DFT results

MgY2HfO6 (magnesium yttrium hafnium oxide) (space group R3) | r²SCAN0 | calculated electronic band gap 7.57 eV
TiCoCuAl intermetallic (space group Pmmm) | PBEsol+DMFT | max. long-lived d moment (PM state) 0.210 μB | max. instantaneous d moment 1.637 μB | m*/m_band 1.269
LuZr3N4 (lutetium zirconium nitride) (space group Cmmm) | DFT-r2SCAN | ρ 8.531 g/cm³ | mean nearest-neighbour (NN) spacing 2.297 Å | cell parameter a 6.535 Å | length of lattice vector b 9.227 Å | c lattice constant 3.258 Å | average Lu-site bond length (6 nearest neighbors) 2.327 Å
Ta2ZnAl intermetallic (space group Amm2), +3% biaxial strain in the (001) plane, other dimensions held | BEEF-vdW | density of electronic states g(E) within roughly 0.2 eV on either side of the Fermi level 0.514 states/eV per atom | mean magnitude of the group velocity on the Fermi surface 3.651 10⁵ m/s | elastic strain energy 33.98 meV/atom | mean in-plane stress σ_∥ (positive = tensile) 10.36 GPa
Mg2TeSe (space group P-4m2) | PET-OMAD-S (machine-learned potential) | polycrystalline transverse sound velocity 1.746 km s⁻¹ | Debye temperature (elastic) 189.5 K
RbP3 (rubidium phosphide) (space group I4/mcm) | r²SCAN+D3(BJ)-ATM | lowest optical-branch frequency at the BZ center (negative for an imaginary mode) 14.37 cm-1 | mean high-frequency relative permittivity 4.776 | polarization-averaged long-wavelength refractive index 2.185
InAl6N7 (space group R3m), +1% uniaxial strain along [0001] | SevenNet-0+D3(BJ) (machine-learned potential) | volume per atom 11.2 A^3/atom
TiWC (titanium tungsten carbide) (space group Pmn2_1) | BEEF-vdW | volume per atom 12.6 A^3/atom
Cd3HgSSeTe2 (space group Cm) | PET-OMAD-S (machine-learned potential) | arithmetic mean of the Voigt and Reuss shear moduli 12.88 GPa | aggregate Young's modulus Y (VRH) 35.33 GPa | highest zone-center phonon frequency of the computed cell 246.4 cm-1 | mixing energy relative to Cd4SSeTe2 and Hg4SSeTe2 in the P-42m structure 2.383 meV/atom | Poisson's ratio ν_H in the Hill approximation 0.372 | aggregate compressional wave velocity V_P 3.191 km s⁻¹
L1₂-ordered Pt3Ag, +0.8% uniaxial strain along [001] | LAK | mean magnitude of the group velocity on the Fermi surface 4.066 10⁵ m/s | elastic strain energy 0.265 meV/atom | tension-positive uniaxial stress 0.645 GPa
In5NP2As2 (space group R3m), -2.4% biaxial strain in the (0001) plane | GFN1-xTB (tight binding) | volume per atom 24.2 A^3/atom
Au2Mg3 intermetallic (space group R-3m), on the lattice of Au2Ag3 | DFT-PBEsol | density of electronic states g(E) within roughly 0.2 eV on either side of the Fermi level 0.319 states/eV per atom
Zn8SeTe7 (space group P3m1) | AM05 | CBM effective mass 0.11 m_e
LiFeF4 (lithium iron fluoride) (space group Cmmm), -0.8% uniaxial strain along [100] | MACE-MPA-0 (machine-learned potential) (remark: doubtful: it relaxed to a cell whose proportions differ from the given one's by over 8%) | volume per atom 12.1 A^3/atom
Pt7Ni intermetallic (space group Fm-3m), -1% biaxial strain in the (001) plane | optB88-vdW (remark: doubtful) | net magnetic moment μ 0.22 μ_B/atom
AuGaSe2 (gold gallium selenide) (space group P4_2/m), -1% biaxial strain in the (110) plane | DFT-r2SCAN | elastic strain energy 0.661 meV/atom | mean in-plane stress σ_∥ (positive = tensile) -0.349 GPa
PbGaAlSe4 (lead gallium aluminum selenide) (space group P4/nbm) | DFT-PBEsol | elastic stiffness c13 20.83 GPa | elastic stiffness c33 95.44 GPa | elastic stiffness c44 21.18 GPa | Poisson's ratio ν_H in the Hill approximation 0.272 | aggregate compressional wave velocity V_P 3.362 km s⁻¹ | polycrystalline transverse sound velocity 1.882 km s⁻¹
MgZr2N (magnesium zirconium nitride) (space group R3m) | DFT (LDA) | density of electronic states g(E) within roughly 0.2 eV on either side of the Fermi level 0.722 states/eV per atom | mean magnitude of the group velocity on the Fermi surface 3.157 10⁵ m/s
CaIn2As2 (calcium indium arsenide) (space group R-3m) | r²SCAN+D4 | formation energy from the elements -0.76 eV atom⁻¹
IrPtCu2 intermetallic (space group P4mm) | DFT-r2SCAN | (ρλ)_ab 6.694 10⁻¹⁶ Ω m² | ρ_0λ along c 12.11 10⁻¹⁶ Ω m²
Cs2GeP2 (space group Ibam), -3.6% biaxial strain in the (100) plane, other dimensions held | DFT-r2SCAN | calculated electronic band gap 1.40 eV
Hg6S5Se (space group Pmm2) | PET-MAD-S 1.6 (machine-learned potential) (remark: without LO-TO splitting) | highest Γ-point phonon frequency 267 cm-1
YSbO3 (space group R3m) | MACE-MPA-0 (machine-learned potential) | volume per atom 18.4 A^3/atom
NaLiIn2Te4 (sodium lithium indium telluride) (space group I-4) | r²SCAN+D3(BJ) | formation energy from the elements -0.73 eV atom⁻¹